DFT results

Task: estimate the DFT-PBEsol result for SrAsH in P2₁/m (remark: without LO-TO splitting).
Answer: highest zone-center phonon frequency 1863 cm⁻¹

Task: estimate the DFT (r2SCAN) result for Na replacing Nb in Nb₄N₅ in I4/m (substituted fraction x = 1/16).
Answer: substitution energy 2.3 eV

Task: estimate the DFT (LDA) result for Y2CI2 in P-3m1.
Answer: theoretical widest gap near the Fermi level 0.346 eV and theoretical gap between filled and empty levels 0.346 eV

Q: What does RS-DDH give for Pt replacing Ag in Rb₂AgBr₃ in Pnma (substituted fraction x = 1/8)?
A: The theoretical gap between filled and empty levels is 3.715 eV, the net spin moment of the cell is 1 μB and the largest spin moment on one atom is 0.744 μB.